Q: What does r2SCAN+D4 give for NH4SF3 in C2/m?
A: The atomic volume is 13.2 Å^3/atom.